Simulation summary

DFT (r2SCAN) run on PtCa2Ge3 (P6/mmm, No. 191) finished: K_0 = 70 GPa
r2SCAN+rVV10 run on InSiS3 (R-3, No. 148) finished: E_f = -0.74 eV per atom
r2SCAN+rVV10 run on InPdLi2 (F-43m, No. 216), (110) surface plane finished: work function φ = 3.92 eV
DFT (r2SCAN) run on ZnNi2Ca2 (Immm, No. 71) finished: E_f = -0.20 eV per atom